First-principles data

HSE06-D3(BJ) on r2SCAN+rVV10 geometries run on bilayer of α-In2Se3-type In2S3 (fourfold side up) on α-In2Se3-type In2S3 (fourfold side down) in AbBcA AcBbA stacking, under a vertical pressure of 2 GPa, sites lettered from the bottom, anions in capitals (remark: not checked against measurements; a layer's own planes slip at some shifts, so it may keep its form only by symmetry; sensitive to the layer spacing, which this method didn't relax) finished: energy (enthalpy) relative to AbBcA BaCcB stacking = 261.13 meV per unit cell